## monoclinic ordered Zr0.5Ti0.5NiSi2 [Pm], ε_biax = +1.5% in the (010) plane
PET-OMat-S (machine-learned potential) results
atomic volume: 14.1 Å³/atom